First-principles data

When cubic palladium monoselenide (Fm-3m, #225) is calculated with DFT-LDA (remark: doubtful: it includes the strain energy of another functional's geometry), the total energy with respect to the P42/m structure is 50.20 meV per atom.